First-principles data

Task: estimate the PBEsol+DMFT result for tetragonal Ni3Co4Ga [P4/mmm].
Answer: largest lasting magnetic moment of any d shell in the paramagnetic regime 0.861 μ_B, max. d-shell μ_inst 1.612 μ_B and quasiparticle mass enhancement 2.297

Task: estimate the DD-r2SCANH result for tetragonal NaPb2F5 [I4/mmm].
Answer: calculated band gap Eg 6.7 eV

Q: What does LDA (VWN) give for Sc4RuPd2Zn [R-3m]?
A: The calculated band gap Eg is 0.0 eV.

Q: What does PBEsol give for Ti3Si5Ge [C2] (-0.75% uniaxial strain along [100])?
A: The atomic volume is 14 A^3/atom.

Q: What does LDA give for trigonal ordered In0.5Ga0.5P [P3m1]?
A: The atomic volume is 22 A^3/atom.

Task: estimate the PBEsol result for tetragonal YCu4Al2 [I4/mmm].
Answer: atomic volume 15 A^3/atom

Task: estimate the r2SCAN result for LaNi4Co [Cmmm].
Answer: atomic volume 14 A^3/atom

Task: estimate the PBEsol result for monoclinic Y5ScNi2Zn4 [C2/m] ((001) plane strained biaxially by +1%).
Answer: atomic volume 20 A^3/atom

Q: What does r2SCAN+D3(BJ) give for NaLiTa2O6 [R3] (R3 order with 23% unlike pairs)?
A: The atomic volume is 12 A^3/atom.

Task: estimate the PBEsol result for trigonal FeAg3C6N6 [P-31m].
Answer: atomic volume 18 A^3/atom

Task: estimate the HSE06 result for orthorhombic Rh2Pd3Pt3 [C222].
Answer: calculated band gap Eg 0.0 eV

Q: What does HISS give for cubic helium [Fm-3m]?
A: The calculated band gap Eg is 21.7 eV.

Q: What does HSE06 give for rhombohedral K5AuP2 [R-3m]?
A: The calculated direct band gap is 1.890 eV, the polycrystalline shear modulus in the Voigt-Reuss-Hill approximation is 9.16 GPa, the Hill-averaged Young's modulus is 24.12 GPa, the elastic modulus C11 is 38.25 GPa, the elastic modulus C12 is 18.82 GPa and the elastic modulus C13 is 7.06 GPa.

Q: What does DD-PBE0 give for orthorhombic sulphur dioxide [Aea2] (P = 2 GPa)?
A: The calculated band gap Eg is 6.0 eV.

Q: What does PET-OMat-S (machine-learned potential) give for cubic Cu7Ni [Fm-3m]?
A: The ΘD (elastic) is 366.8 K.

Task: estimate the rev-vdW-DF2 result for AgC6F5 [Cmcm] (+1.12% shear strain between [001] and [100]).
Answer: average electron effective mass 1.44 m₀

Task: estimate the r2SCAN result for CsNa2Cl3 [P-3m1].
Answer: ΘD (elastic) 223.7 K

Q: What does optB88-vdW give for InAlO3 [R3c] (-1.5% biaxial strain in the (0001) plane, other dimensions held)?
A: The average electron effective mass is 0.32 m₀.

Task: estimate the HSE06 result for Pb2MgZnSe4 [Pmmm] (remark: doubtful: it includes the strain energy of another functional's geometry).
Answer: formation energy -0.6 eV atom⁻¹

Q: What does MACE-MPA-0 (machine-learned potential) give for tetragonal EuNiGa6 [P4/mmm]?
A: The formation energy is -0.4 eV atom⁻¹.

Task: estimate the RPA@PBEsol result for orthorhombic manganese tetraboride [Immm] (remark: doubtful: it includes the strain energy of another functional's geometry).
Answer: formation energy -0.2 eV atom⁻¹

Q: What does HSE06 give for monoclinic MgV2P2O10 [C2/m] (ε_[010] = -1%, uniaxial)?
A: The largest single-site spin moment (m_max) is 1.039 μ_B, the strain energy is 1.096 meV per atom and the uniaxial tensile stress (negative in compression) is -2.812 GPa.

Task: estimate the rev-vdW-DF2 result for trigonal ordered In0.25Ga0.75P [P3m1] (under biaxial strain of -3% in the (10-10) plane, other dimensions fixed).
Answer: directional harmonic mean hole mass ⟨1/mh*⟩⁻¹ 0.297 m₀, strain energy 24.68 meV per atom and average in-plane normal stress (+ tensile, − compressive) -6.298 GPa

Q: What does r2SCAN give for monoclinic ordered RuCoSi0.75Ge0.25 [Pm]?
A: The density is 9.104 g/cm^3, the mean NN distance is 2.393 angstrom, the a is 5.050 angstrom, the cell length b is 4.001 angstrom, the c lattice constant is 7.213 angstrom and the β angle of the conventional unit cell is 94.36 degrees.

Task: estimate the WC result for tetragonal Hg2SnS2Te [I4/mmm].
Answer: electronic density of states near the Fermi level (within about 0.2 eV) 0.289 states/eV per atom

Task: estimate the r2SCAN+rVV10 result for monoclinic MgV5O12 [C2] (ε_[100] = -2%, uniaxial) (remark: doubtful: the result may owe much to the strain of another method's geometry).
Answer: calculated band gap Eg 0.4 eV

Task: estimate the r2SCAN result for orthorhombic Zn2CdO3 [Cmc21].
Answer: formation energy -1.5 eV atom⁻¹

Task: estimate the PET-OMat-S (machine-learned potential) result for L12-ordered CoNi3.
Answer: formation energy 0.0 eV atom⁻¹

Q: What does HISS give for C15 uranium dialuminide?
A: The calculated band gap Eg is 0.0 eV.
Measurements on it find a band gap of 0 eV (a metal, no gap).

Q: What does PBEsol give for tetragonal Fe6GaGe [P4/mmm] ((001) plane strained biaxially by +3%)?
A: The calculated band gap Eg is 0.0 eV.

Task: estimate the PBEsol result for Cs2InI5 [P4/mmm].
Answer: average electron effective mass 0.34 m₀

Q: What does r2SCAN give for tetragonal Mg4HfAg5 [P4/mmm]?
A: The reflectance at 589 nm is 57.56 %, the refractive index at 589 nm is 2.463, the optical extinction coefficient at a wavelength of 589 nm is 3.350, the refractive index at 193 nm is 0.895 and the optical extinction coefficient at a wavelength of 193 nm is 1.483.